Task: estimate the r2SCAN + T-matrix and Boltzmann transport result for interstitial Fe in C (space group Fd-3m) (charge -1, 1 unpaired electron, no free-carrier scattering, 1e20 defects/cm³) (remark: this method missed its lab check on dopants that give free carriers; leaves out scattering by the defect's spin or reorientation; rough, as its spin state depends on the k-points).
Answer: lattice thermal conductivity at 300 K with defect scattering from force-constant changes only (defect mass neglected) 295 W/(m K)

Task: estimate the PBEsol (partly with r2SCAN force constants) + T-matrix and Boltzmann transport result for Se on O's site in wurtzite ZnO (space group P63mc) (neutral, 1e20 defects/cm³, averaged over directions) (remark: the same calculation in r2SCAN missed its lab check).
Answer: lattice thermal conductivity at 300 K with defect scattering from the mass difference only 40.1 W/(m K) and κL (300 K, defect IFC perturbation only) 35.4 W/(m K)

Task: estimate the r2SCAN + T-matrix and Boltzmann transport result for substitutional Al on the Zn site (Al_Zn) in rhombohedral GaInZnO4 (space group #160) (ordered model, charge +1, no free-carrier scattering, 1e20 defects/cm³, averaged over directions) (remark: this method missed its lab check on dopants that give free carriers; the defect's scattering is probably a little low; the real, disordered material conducts heat much less well).
Answer: κL (300 K, defect IFC perturbation only) 23.1 W/(m K)

Q: What does r2SCAN + T-matrix and Boltzmann transport give for substitutional Fe on the C site (Fe_C) in 4H-SiC (space group #186) (4H polytype, quasi-cubic (k) C site, neutral, Fe relaxed off the site, like an interstitial beside a vacancy, averaged over directions) (remark: this method missed its lab check)?
A: The lattice thermal conductivity at 300 K for a defect concentration of 1 × 10¹⁷ cm⁻³ is 426 W/(m K), the 300 K lattice thermal conductivity at a defect density of 1E18 cm-3 is 402 W/(m K), the phononic thermal conductivity at 300 K with 1 × 10¹⁹ defects per cubic centimetre is 302 W/(m K) and the phonon thermal conductivity at 300 K and a defect density of 1 × 10²⁰ cm⁻³ is 151 W/(m K).

Q: What does HSE06 (partly with r2SCAN force constants) + T-matrix and Boltzmann transport give for interstitial Si in wurtzite AlN (space group P63mc) (charge +4, no free-carrier scattering, averaged over directions) (remark: the same calculation in r2SCAN missed its lab check on dopants that give free carriers; the defect's scattering is probably a little low; rough, as an atom is too loosely held to be harmonic)?
A: The lattice thermal conductivity at 300 K for a defect concentration of 1 × 10¹⁷ cm⁻³ is 338 W/(m K), the 300 K lattice thermal conductivity at a defect density of 1E18 cm-3 is 325 W/(m K), the phononic thermal conductivity at 300 K with 1 × 10¹⁹ defects per cubic centimetre is 253 W/(m K), the phonon thermal conductivity at 300 K and a defect density of 1 × 10²⁰ cm⁻³ is 104 W/(m K) and the 300 K lattice thermal conductivity at a defect density of 1E21 cm-3 is 28.2 W/(m K).

Q: What does r2SCAN + T-matrix and Boltzmann transport give for substitutional N on the O site (N_O) in α-Al2O3 (space group #167) (neutral, 1 unpaired electron, 1e20 defects/cm³) (remark: this method missed its lab check; leaves out scattering by the defect's spin or reorientation)?
A: The lattice thermal conductivity perpendicular to the c axis at 300 K is 37.9 W/(m K) and the lattice thermal conductivity along the c axis at 300 K is 39.5 W/(m K).

Q: What does r2SCAN + T-matrix and Boltzmann transport give for Fe on Sn's site in rutile SnO2 (space group P42/mnm) (charge +1, 3 unpaired electrons, no free-carrier scattering, 1e20 defects/cm³, averaged over directions) (remark: this method missed its lab check on dopants that give free carriers; the defect's scattering is probably a little low; leaves out scattering by the defect's spin or reorientation; the change in the bonds probably reaches beyond the atoms calculated)?
A: The κL (300 K, defect IFC perturbation only) is 39.3 W/(m K).

Q: What does r2SCAN + T-matrix and Boltzmann transport give for substitutional H on the As site (H_As) in zinc blende InAs (space group #216) (charge +2, H relaxed off the site, like an interstitial beside a vacancy, no free-carrier scattering, 1e20 defects/cm³) (remark: this method missed its lab check on dopants that give free carriers; the defect's scattering is probably a little low; the host's gap nearly or wholly closes in this functional)?
A: The κL (300 K, defect IFC perturbation only) is 8.05 W/(m K).

Task: estimate the r2SCAN + T-matrix and Boltzmann transport result for substitutional C on the Si site (C_Si) in β-Si3N4 (space group #176) (charge -2, C relaxed off the site, no free-carrier scattering, 1e20 defects/cm³, averaged over directions) (remark: this method missed its lab check on dopants that give free carriers; the defect's scattering is probably a little low; this method makes the pure crystal's conductivity far too high).
Answer: phonon thermal conductivity kph at 300 K for a Casimir length of 20 nm 18.0 W/(m K), phonon thermal conductivity kph at 300 K for a Casimir length of 100 nm 36.7 W/(m K) and phonon thermal conductivity kph at 300 K for a Casimir length of 1000 nm 72.0 W/(m K)

Task: estimate the HSE06 (partly with r2SCAN force constants) + T-matrix and Boltzmann transport result for a Li interstitial defect (Li_i) in monoclinic HfO2 (space group #14) (charge +1, no free-carrier scattering, 1e20 defects/cm³, averaged over directions) (remark: the same calculation in r2SCAN missed its lab check on dopants that give free carriers; the defect's scattering is probably a little low; the host's anharmonic force constants fit less well than usual; rough, as an atom is too loosely held to be harmonic).
Answer: phonon thermal conductivity kph at 300 K for a Casimir length of 20 nm 4.96 W/(m K), phonon thermal conductivity kph at 300 K for a Casimir length of 100 nm 7.59 W/(m K) and phonon thermal conductivity kph at 300 K for a Casimir length of 1000 nm 10.5 W/(m K)

Task: estimate the HSE06 (partly with r2SCAN force constants) + T-matrix and Boltzmann transport result for substitutional Al on the Ga site (Al_Ga) in corundum-type Ga2O3 (neutral, 1e20 defects/cm³) (remark: the same calculation in r2SCAN missed its lab check).
Answer: lattice thermal conductivity perpendicular to the c axis at 300 K 13.9 W/(m K) and lattice thermal conductivity along the c axis at 300 K 15.3 W/(m K)

Task: estimate the HSE06 (partly with r2SCAN force constants) + T-matrix and Boltzmann transport result for substitutional F on the P site (F_P) in zinc blende AlP (neutral, F relaxed off the site, like an interstitial beside a vacancy) (remark: the same calculation in r2SCAN missed its lab check).
Answer: lattice thermal conductivity at 300 K for a defect concentration of 1 × 10¹⁷ cm⁻³ 105 W/(m K), 300 K lattice thermal conductivity at a defect density of 1E18 cm-3 103 W/(m K), phononic thermal conductivity at 300 K with 1 × 10¹⁹ defects per cubic centimetre 85.8 W/(m K), phonon thermal conductivity at 300 K and a defect density of 1 × 10²⁰ cm⁻³ 43.0 W/(m K) and 300 K lattice thermal conductivity at a defect density of 1E21 cm-3 15.6 W/(m K)

Task: estimate the r2SCAN + T-matrix and Boltzmann transport result for substitutional P on the B site (P_B) in cubic BN (space group #216) (neutral) (remark: this method missed its lab check).
Answer: lattice thermal conductivity at 300 K for a defect concentration of 1 × 10¹⁷ cm⁻³ 813 W/(m K), 300 K lattice thermal conductivity at a defect density of 1E18 cm-3 796 W/(m K), phononic thermal conductivity at 300 K with 1 × 10¹⁹ defects per cubic centimetre 677 W/(m K), phonon thermal conductivity at 300 K and a defect density of 1 × 10²⁰ cm⁻³ 369 W/(m K) and 300 K lattice thermal conductivity at a defect density of 1E21 cm-3 151 W/(m K)

Q: What does HSE06 (partly with r2SCAN force constants) + T-matrix and Boltzmann transport give for substitutional Pb on the In site (Pb_In) in cubic InP (space group #216) (charge +1, no free-carrier scattering, 1e20 defects/cm³) (remark: the same calculation in r2SCAN missed its lab check on dopants that give free carriers; the defect's scattering is probably a little low)?
A: The phonon thermal conductivity kph at 300 K for a Casimir length of 20 nm is 4.17 W/(m K), the phonon thermal conductivity kph at 300 K for a Casimir length of 100 nm is 9.71 W/(m K) and the phonon thermal conductivity kph at 300 K for a Casimir length of 1000 nm is 19.4 W/(m K).

Task: estimate the r2SCAN + T-matrix and Boltzmann transport result for Ba on Ga's site in wurtzite GaN (space group P63mc) (charge -1, no free-carrier scattering, averaged over directions) (remark: this method missed its lab check on dopants that give free carriers; the defect's scattering is probably a little low; rough, as it's largely extrapolated to long waves).
Answer: 300 K lattice thermal conductivity at a defect density of 1E21 cm-3 24.2 W/(m K)

Task: estimate the PBEsol (partly with r2SCAN force constants) + T-matrix and Boltzmann transport result for a H interstitial defect (H_i) in zinc blende GaP (space group #216) (charge +1, no free-carrier scattering, 1e20 defects/cm³) (remark: the same calculation in r2SCAN missed its lab check on dopants that give free carriers; the defect's scattering is probably a little low; rough, as an atom is too loosely held to be harmonic).
Answer: phonon thermal conductivity kph at 300 K for a Casimir length of 20 nm 6.38 W/(m K), phonon thermal conductivity kph at 300 K for a Casimir length of 100 nm 12.7 W/(m K) and phonon thermal conductivity kph at 300 K for a Casimir length of 1000 nm 19.8 W/(m K)

Q: What does PBEsol (partly with r2SCAN force constants) + T-matrix and Boltzmann transport give for substitutional C on the Be site (C_Be) in wurtzite BeO (space group #186) (charge -4, C relaxed off the site, like an interstitial beside a vacancy, no free-carrier scattering, 1e20 defects/cm³, averaged over directions) (remark: the same calculation in r2SCAN missed its lab check on dopants that give free carriers; the defect's scattering is probably a little low)?
A: The phonon thermal conductivity kph at 300 K for a Casimir length of 20 nm is 31.1 W/(m K), the phonon thermal conductivity kph at 300 K for a Casimir length of 100 nm is 51.2 W/(m K) and the phonon thermal conductivity kph at 300 K for a Casimir length of 1000 nm is 71.2 W/(m K).

Q: What does PBEsol (partly with r2SCAN force constants) + T-matrix and Boltzmann transport give for interstitial Zn in MgO (space group Fm-3m) (charge +2, no free-carrier scattering, 1e20 defects/cm³) (remark: the same calculation in r2SCAN missed its lab check on dopants that give free carriers; the defect's scattering is probably a little low)?
A: The phonon thermal conductivity kph at 300 K for a Casimir length of 20 nm is 13.9 W/(m K), the phonon thermal conductivity kph at 300 K for a Casimir length of 100 nm is 19.8 W/(m K) and the phonon thermal conductivity kph at 300 K for a Casimir length of 1000 nm is 24.6 W/(m K).

Q: What does r2SCAN + T-matrix and Boltzmann transport give for copper substituting for boron in cubic BAs (space group F$\bar{4}$3m) (q = -2, no scattering by free electrons or holes) (remark: this method missed its lab check on dopants that give free carriers)?
A: The lattice thermal conductivity at 300 K for a defect concentration of 1 × 10¹⁷ cm⁻³ is 1420 W/(m K), the 300 K lattice thermal conductivity at a defect density of 1E18 cm-3 is 1180 W/(m K), the phononic thermal conductivity at 300 K with 1 × 10¹⁹ defects per cubic centimetre is 534 W/(m K), the phonon thermal conductivity at 300 K and a defect density of 1 × 10²⁰ cm⁻³ is 150 W/(m K) and the 300 K lattice thermal conductivity at a defect density of 1E21 cm-3 is 53.1 W/(m K).

Q: What does r2SCAN + T-matrix and Boltzmann transport give for substitutional Ga on the Si site (Ga_Si) in zinc blende GeSi (ordered model, charge -1, no free-carrier scattering, 1e20 defects/cm³) (remark: this method missed its lab check on dopants that give free carriers; the real, disordered material conducts heat much less well)?
A: The phonon thermal conductivity kph at 300 K for a Casimir length of 20 nm is 8.75 W/(m K), the phonon thermal conductivity kph at 300 K for a Casimir length of 100 nm is 19.8 W/(m K) and the phonon thermal conductivity kph at 300 K for a Casimir length of 1000 nm is 40.4 W/(m K).

Q: What does PBEsol (partly with r2SCAN force constants) + T-matrix and Boltzmann transport give for Li on Ge's site in diamond-cubic Ge (space group Fd-3m) (charge -3, Li relaxed off the site, like an interstitial beside a vacancy, no free-carrier scattering, 1e20 defects/cm³) (remark: the same calculation in r2SCAN missed its lab check on dopants that give free carriers; rough, as its electronic state depends on the k-points; the host's gap nearly or wholly closes in this functional; rough, as a distortion around the defect is nearly unstable; the force constants are rough; sensitive to a small gap between the defect's levels)?
A: The phonon thermal conductivity kph at 300 K for a Casimir length of 20 nm is 4.24 W/(m K), the phonon thermal conductivity kph at 300 K for a Casimir length of 100 nm is 6.33 W/(m K) and the phonon thermal conductivity kph at 300 K for a Casimir length of 1000 nm is 9.20 W/(m K).

Task: estimate the HSE06 (partly with r2SCAN force constants) + T-matrix and Boltzmann transport result for substitutional C on the Zr site (C_Zr) in monoclinic ZrO2 (neutral, C relaxed off the site, like an interstitial beside a vacancy, 1e20 defects/cm³, averaged over directions) (remark: the same calculation in r2SCAN missed its lab check; the host's anharmonic force constants fit less well than usual).
Answer: phonon thermal conductivity kph at 300 K for a Casimir length of 20 nm 4.17 W/(m K), phonon thermal conductivity kph at 300 K for a Casimir length of 100 nm 5.80 W/(m K) and phonon thermal conductivity kph at 300 K for a Casimir length of 1000 nm 7.64 W/(m K)